Relaxed structures from a DFT study of Si on Hf's site next to Si on Hf's site in HfO2 (Pca21)

They can include metastable forms, forms that only their symmetry keeps from distorting, and reference structures, such as a clean host or a free molecule. Many lattices were held, and may come from another functional. Learned potentials proposed many of the starting structures, and made any amorphous part.

A supercell with the defect (46 Hf, 96 O and 2 Si atoms, charge -1, net moment 1 μB), relaxed in HSE06:
144
Lattice="-5.2461 -10.0602 5.0588 -5.2461 5.0301 -10.1176 5.2461 -5.0301 -10.1176" pbc="T T T"
Hf -0.185 -1.106 -17.777
O -1.389 0.204 -16.413
O -1.697 -5.079 -16.316
O -0.722 -2.212 -15.948
O -3.212 -7.432 -15.74
Hf -2.436 -1.163 -15.183
Si -4.66 -8.047 -15.122
Hf 0.192 -3.8 -15.135
Si -2.139 -6.21 -14.937
O -3.55 -5.242 -14.178
O -1.137 -4.972 -13.966
O -3.823 -0.205 -13.898
O -1.207 0.178 -13.892
O -4.523 -7.794 -13.472
O -1.925 -7.176 -13.444
O -4.515 -2.913 -13.352
O 0.697 -2.865 -13.359
O -1.884 -2.225 -13.417
Hf -2.771 -3.903 -12.718
Hf -2.767 -8.919 -12.649
Hf -5.48 -6.205 -12.588
Hf -0.112 -6.233 -12.62
Hf 2.478 -3.888 -12.628
Hf -0.183 -1.168 -12.624
Hf -2.818 1.19 -12.616
O -4.043 -5.202 -11.471
O 3.706 -5.01 -11.485
O -4.041 -10.232 -11.357
O -1.416 -9.877 -11.389
O 1.154 -5.18 -11.371
O -1.428 -4.856 -11.419
O -4.044 -0.203 -11.369
O -1.436 0.179 -11.378
O -3.372 -7.859 -10.901
O -0.745 -7.229 -10.875
O -5.953 -2.19 -10.851
O -5.958 -7.2 -10.836
O -3.332 -2.874 -10.838
O 1.949 -2.85 -10.838
O -0.719 -2.175 -10.85
O -3.31 2.125 -10.782
Hf -2.452 -11.225 -10.1
Hf -5.078 -8.897 -10.097
Hf 0.209 -8.876 -10.13
Hf -2.457 -6.207 -10.142
Hf 2.82 -6.182 -10.071
Hf -5.065 -3.845 -10.118
Hf 0.156 -3.848 -10.115
Hf -2.473 -1.178 -10.107
Hf -5.068 1.162 -10.061
O -1.217 -9.844 -8.867
O -3.85 -5.211 -8.897
O 1.349 -5.219 -8.861
O -1.236 -4.839 -8.875
O -1.206 0.173 -8.856
O -3.836 -10.239 -8.836
O 3.909 -4.865 -8.797
O -6.474 -4.849 -8.841
O -3.835 -0.209 -8.827
O -6.447 0.167 -8.76
O 0.72 -7.846 -8.384
O -1.924 -12.229 -8.286
O -4.544 -7.868 -8.317
O 3.352 -7.255 -8.316
O -7.16 -7.204 -8.31
O -1.93 -7.195 -8.336
O -4.571 -2.864 -8.276
O 0.72 -2.835 -8.341
O -7.149 -2.216 -8.317
O -1.919 -2.184 -8.316
O -4.525 2.186 -8.302
Hf -0.185 -11.195 -7.632
Hf -2.809 -8.875 -7.565
Hf -5.425 -6.194 -7.577
Hf -0.173 -6.201 -7.608
Hf -8.039 -3.911 -7.604
Hf -2.808 -3.857 -7.595
Hf 2.46 -3.896 -7.616
Hf -0.18 -1.178 -7.589
Hf -2.821 1.181 -7.582
Hf 2.418 -8.911 -7.529
Hf -5.494 -1.207 -7.485
O 0.94 -9.977 -6.528
O -9.069 -5.335 -6.426
O -4.1 -10.223 -6.309
O -1.545 -9.924 -6.31
O -4.012 -5.215 -6.342
O 1.21 -5.203 -6.329
O -1.413 -4.83 -6.327
O -6.601 -4.739 -6.297
O -4.124 -0.126 -6.309
O -1.431 0.184 -6.327
O -3.354 -7.868 -5.781
O 1.898 -7.824 -5.787
O -5.966 -7.174 -5.793
O -0.728 -7.223 -5.827
O 1.918 -2.865 -5.762
O -3.366 -2.819 -5.811
O -0.705 -2.182 -5.808
O -0.581 -12.114 -5.662
O -3.31 2.177 -5.749
O -5.977 -2.09 -5.568
Hf 0.172 -8.878 -5.073
Hf -7.733 -6.165 -5.05
Hf -2.438 -6.198 -5.066
Hf -2.485 -11.241 -5.012
Hf -5.103 -8.862 -5.049
Hf -5.055 -3.859 -5.036
Hf 0.183 -3.839 -5.035
Hf -2.425 -1.181 -5.033
O -3.819 -10.216 -3.799
O -1.154 -9.887 -3.771
O -3.813 -5.211 -3.812
O -1.183 -4.879 -3.787
O -6.432 -4.848 -3.783
O -3.787 -0.204 -3.774
O -1.18 0.189 -3.809
O -8.997 -5.252 -3.701
O -1.89 -7.224 -3.271
O -1.879 -2.222 -3.311
O -1.944 -12.202 -3.191
O -4.522 -7.88 -3.244
O -7.123 -7.237 -3.227
O -4.522 -2.886 -3.226
O 0.716 -2.845 -3.234
Hf -2.795 -8.873 -2.516
Hf -5.418 -6.213 -2.516
Hf -0.151 -6.229 -2.52
Hf -2.763 -3.86 -2.515
Hf -0.155 -1.127 -2.427
O -4.049 -10.239 -1.284
O -4.021 -5.22 -1.284
O -1.424 -9.872 -1.243
O -1.402 -4.861 -1.232
O -3.336 -2.834 -0.766
O -3.327 -7.881 -0.724
O -5.938 -7.179 -0.682
O -0.683 -2.204 -0.699
Hf -2.475 -11.249 0.012
Hf -5.077 -8.886 0.01
Hf -2.438 -6.217 0.026
O -3.826 -10.207 1.21
O -3.83 -5.228 1.218
O -4.521 -7.885 1.859
